Simulation summary

r2SCAN+rVV10 gives a surface Ru atom (bonded to 6 Al and 4 Ru, and to C of the adsorbate; 0.1 Å above the adsorbate-free surface's top heavy atom) beside intact adsorbed Mo(CO)6 on clean RuAl(110) (surface coverage 1.00 nm⁻²) (remark: at best metastable, as a reacted form is lower) a minimum Ru–Al bond length of 2.58 Å, a maximum Ru–Al bond length of 2.75 Å, a shortest Ru–Ru bond length of 2.93 Å, a largest bonded Ru–Ru distance of 3.08 Å and a ruthenium–carbon bond distance to the adsorbate of 1.93 Å.